Simulation summary

| compound | space group | case | functional | remark | E$_{form}$ [eV] |
|---|---|---|---|---|---|
| Ba-Zn-Sn compound Ba$_2$Zn$_6$Sn$_3$ | P31m | neutral Zn interstitial, 33-atom cell, from the pure elements | PET-MAD-S 1.6 (machine-learned potential) | - | 0.27 |
| ordered Sc$_{0.4}$Ga$_{0.2}$Al$_{0.4}$N | Imm2 | neutral N interstitial, 50-atom cell, from the pure elements | PBEsol | - | 1.88 |
| Mg-Ir-Zn compound Mg$_3$IrZn$_8$ | P3m1 | neutral missing Zn atom (site 3 of 4), 36-atom cell, from the pure elements | HSE06 | doubtful: it includes the strain energy of another functional's geometry | 0.09 |
| barium platinum nickel germanide (Ba$_2$Pt$_4$NiGe$_3$) | P$\bar{4}$m2 | neutral antisite Ni on the Ge sublattice (4-fold site), 30-atom cell, from the pure elements | HSE06 | doubtful: it includes the strain energy of another functional's geometry | 1.62 |
| Ta7VC8 | P-1 | neutral C vacancy (site 1 of 4), 32-atom cell, from the pure elements | r²SCAN+SOC | doubtful: it includes the strain energy of another functional's geometry | 0.70 |
| ordered Hf$_2$Se$_{0.5}$S$_{0.5}$ | P$\bar{6}$m2 | neutral missing S atom, 24-atom cell, from the pure elements | PBEsol | - | 4.40 |
| ordered Mg$_{0.5}$Cd$_{0.5}$In$_2$O$_4$ | C2/m | neutral O interstitial, 28-atom cell, from the pure elements | vdW-DF-cx | doubtful: it includes the strain energy of another functional's geometry | 1.31 |
| Ti2WMoTe8 | Pmm2 | neutral Li interstitial, 24-atom cell, from the pure elements | r²SCAN | doubtful: it includes the strain energy of another functional's geometry | -1.32 |
| Zn6S2SeTe3 | Cm | neutral O interstitial, 36-atom cell, from the pure elements | r²SCAN | - | -0.39 |
| ordered Ge$_{2.5}$Si$_{1.5}$C$_3$ | P1 | neutral Ge interstitial, 28-atom cell, from the pure elements | LDA | doubtful: it includes the strain energy of another functional's geometry | 3.79 |
| ZrTiN2 | P-3m1 | neutral Ti vacancy, 32-atom cell, from the pure elements | r²SCAN | - | 4.50 |
| Sr-Ca-Al compound Sr$_4$CaAl$_9$ | R$\bar{3}$m | neutral antisite Ca on the Sr sublattice (14-fold site), 28-atom cell, from the pure elements | HSE06 | doubtful: it includes the strain energy of another functional's geometry | -0.03 |
| barium magnesium silver silicide (BaMg$_2$AgSi) | I4mm | neutral missing Ag atom, 25-atom cell, from the pure elements | r²SCAN | - | 0.96 |
| TiPt3Si3Ge | Pm | neutral Si vacancy (next to 5 Pt, 2 Si and 1 Ti), 32-atom cell, from the pure elements | PET-OMat-S (machine-learned potential) | - | 0.78 |
| Ir$_2$BaBP | I4mm | neutral antisite B on the P sublattice, 25-atom cell, from the pure elements | PET-MAD-S 1.6 (machine-learned potential) | - | 0.91 |
| Sn2Ge2STe3 | Pm | neutral Ge-on-Sn antisite (2-fold site), 32-atom cell, from the pure elements | optB86b-vdW | doubtful: it includes the strain energy of another functional's geometry | 0.55 |
| Ba4Ni | Fdd2 | neutral O interstitial, 30-atom cell, Ni-rich | r²SCAN+rVV10 | doubtful: it includes the strain energy of another functional's geometry | -4.35 |
| ZrTaV2Ge2 | P4mm | neutral Ta-on-V antisite, 24-atom cell, from the pure elements | PET-OMAD-S (machine-learned potential) | - | 0.34 |
| zirconium molybdenum carbide (Zr$_2$Mo$_2$C$_3$) | R3m | neutral missing Mo atom (3-fold site), 28-atom cell, from the pure elements | PBEsol | - | 2.85 |
| La2Fe2GeSi | P4mm | neutral Ge-on-Si antisite, 24-atom cell, from the pure elements | PBEsol | - | 0.26 |
| Ca-Zn compound Ca$_3$Zn | Cmcm | neutral missing Ca atom (6-fold site), 24-atom cell, Ca-rich | WC | doubtful: it includes the strain energy of another functional's geometry | 2.15 |
| Ca-Ni-Bi compound Ca$_4$Ni$_3$Bi$_8$ | P$\bar{4}$m2 | neutral missing Ni atom (site 3 of 3), 30-atom cell, from the pure elements | r²SCAN | - | 0.25 |
| ordered W$_{0.25}$Mo$_{0.75}$S$_{0.75}$Se$_{1.25}$ | P1 | neutral missing Se atom (site 1 of 5), 24-atom cell, from the pure elements | SCAN | doubtful: it includes the strain energy of another functional's geometry | 2.72 |
| ordered MgS$_{0.5}$Te$_{0.5}$ | R3m | neutral missing Mg atom (next to 1 S and 3 Te), 64-atom cell, from the pure elements | PBEsol | doubtful | 3.38 |
| Pd6AgSb | P4/mmm | neutral Sb-on-Ag antisite, 32-atom cell, from the pure elements | r²SCAN | - | -1.55 |
| beryllium aluminum telluride (BeAl$_2$Te$_4$) | I$\bar{4}$ | neutral Xe interstitial, 35-atom cell, from the pure elements | PBEsol | - | 4.22 |
| Hf-Mn-Fe compound Hf$_2$Mn$_3$Fe | R$\bar{3}$m | neutral antisite Hf on the Fe sublattice, 24-atom cell, from the pure elements | MACE-MPA-0 (machine-learned potential) | - | 1.92 |
| ordered AlP$_{0.375}$As$_{0.5}$Sb$_{0.125}$ | Pm | neutral missing As atom (site 3 of 4), 64-atom cell, from the pure elements | PBEsol | - | 3.62 |
| copper iron iodide (CuFeI$_4$) | C2 | neutral missing I atom (site 2 of 2), 36-atom cell, from the pure elements | MACE-MPA-0 (machine-learned potential) | - | 1.21 |
| strontium magnesium zinc silicide (Sr$_2$MgZn$_4$Si$_3$) | P$\bar{4}$m2 | neutral missing Sr atom, 30-atom cell, from the pure elements | PET-MAD-S 1.6 (machine-learned potential) | - | 2.96 |
| ordered In$_{0.8}$Ga$_{0.2}$As$_{0.6}$Sb$_{0.4}$ | Cm | neutral missing In atom (site 2 of 4), 30-atom cell, from the pure elements | PET-OMat-S (machine-learned potential) | - | 2.56 |
| Cd$_6$S$_2$SeTe$_3$ | P3m1 | neutral antisite Te on the S sublattice (site 2 of 2), 36-atom cell, from the pure elements | HSE06 | - | 0.18 |